DFT results

## PbSiGe2 (space group P-4m2), on the lattice of SnSiGe2
revPBE results
remark: doubtful
density of states within about 0.2 eV of the Fermi energy: 0.066 states/eV per atom

## Li6CS (space group P-6m2), ε_biax = -1.5% in the (0001) plane
PBEsol results
density of states within about 0.2 eV of the Fermi energy: 0.110 states/eV per atom

## NaBi2 (space group Fd-3m)
MS2 results
remark: doubtful
density of states within about 0.2 eV of the Fermi energy: 0.388 states/eV per atom

## TiNbC2 (space group P4/mmm), ε_biax = +3% in the (001) plane
optB88-vdW results
density of states within about 0.2 eV of the Fermi energy: 0.346 states/eV per atom
mean carrier speed at the Fermi energy: 6.136 10⁵ m/s

## AuAg7InSn (space group Pm), uniaxial [001] strain of +1.6%
r2SCAN results
density of states within about 0.2 eV of the Fermi energy: 0.294 states/eV per atom
E(ε) − E(0): 0.681 meV atom⁻¹
uniaxial stress σ (positive in tension): 0.725 GPa

## Sc6FeSb2 (space group P-62m)
r2SCAN+rVV10 results
density of states within about 0.2 eV of the Fermi energy: 0.906 states/eV per atom

## Nb2SnMoS8, 2D slab, uniaxial strain εxx = +3.2%, x ∥ shortest lattice vector
RPBE results
density of states within about 0.2 eV of the Fermi energy: 0.429 states/eV per atom

## MoVC2 (space group Pmma), ε_biax = +1.5% in the (010) plane
r2SCAN results
density of states within about 0.2 eV of the Fermi energy: 0.599 states/eV per atom

## FePtNi2 (space group Fm-3m)
r2SCAN+rVV10 results
remark: doubtful: a missing or small moment may come from starting with too little spin, or none
density of states within about 0.2 eV of the Fermi energy: 2.039 states/eV per atom
mean carrier speed at the Fermi energy: 2.006 10⁵ m/s

## InB3N3As (space group P3m1)
PBEsol results
density of states within about 0.2 eV of the Fermi energy: 0.148 states/eV per atom

## BaMgBiCl (space group P4/nmm), 1.5 GPa
PBE results
density of states within about 0.2 eV of the Fermi energy: 0.289 states/eV per atom

## Ru3PtPdNi (space group Pmm2), ε_biax = +1% in the (001) plane
rSCAN results
density of states within about 0.2 eV of the Fermi energy: 1.448 states/eV per atom

## HfZrCr2N4 (space group Pmm2)
PBEsol results
density of states within about 0.2 eV of the Fermi energy: 0.542 states/eV per atom
near-EF spin polarization: 31.17 %
largest atomic spin magnetic moment: 1.697 μB

## Co3PdFe2 (space group P3m1)
r2SCAN results
density of states within about 0.2 eV of the Fermi energy: 0.734 states/eV per atom
near-EF spin polarization: -61.57 %
largest atomic spin magnetic moment: 2.808 μB

## CdCu3O4 (space group P3m1)
r2SCAN+D3(BJ)-ATM results
density of states within about 0.2 eV of the Fermi energy: 0.646 states/eV per atom
near-EF spin polarization: -78.55 %
largest atomic spin magnetic moment: 0.631 μB

## NbPbPCl, 2D slab
BLYP results
remark: doubtful
density of states within about 0.2 eV of the Fermi energy: 0.339 states/eV per atom

## GeSi3C (space group R3m), +3.6% biaxial strain in the (0001) plane, other dimensions held
GFN1-xTB (tight binding) results
density of states within about 0.2 eV of the Fermi energy: 0.083 states/eV per atom
E(ε) − E(0): 30.06 meV atom⁻¹
direction-averaged in-plane stress σip (positive for tension): 7.403 GPa

## W4MoN5 (space group P-6m2), uniaxial [0001] strain of +2%
PBE results
density of states within about 0.2 eV of the Fermi energy: 0.572 states/eV per atom

## delta-tungsten mononitride, lattice fixed to that of WC
PBEsol results
density of states within about 0.2 eV of the Fermi energy: 0.492 states/eV per atom
mean carrier speed at the Fermi energy: 7.151 10⁵ m/s
Voigt–Reuss–Hill shear modulus: 164.6 GPa
VRH Young's modulus: 430.1 GPa
elastic constant C11: 613.5 GPa
elastic constant C12: 178.9 GPa
observed: unstrained WN (phase not stated): Young's modulus 390 GPa (single crystal)

## Ni2GeSi (space group P21), ε_biax = +1% in the (001) plane
PBEsol results
density of states within about 0.2 eV of the Fermi energy: 0.359 states/eV per atom
E(ε) − E(0): 1.122 meV atom⁻¹
direction-averaged in-plane stress σip (positive for tension): 1.561 GPa

## EuCo2Si2 (space group I4/mmm), -1% biaxial strain in the (001) plane
LDA (VWN) results
remark: doubtful
density of states within about 0.2 eV of the Fermi energy: 0.879 states/eV per atom
near-EF spin polarization: 44.09 %

## Zr2AgC (space group P63/mmc)
revTPSS results
density of states within about 0.2 eV of the Fermi energy: 0.851 states/eV per atom

## HfTaC2 (space group P4/mmm)
PBE results
density of states within about 0.2 eV of the Fermi energy: 0.271 states/eV per atom
mean carrier speed at the Fermi energy: 7.937 10⁵ m/s

## TaNb (space group P4/nmm)
PBEsol results
density of states within about 0.2 eV of the Fermi energy: 1.425 states/eV per atom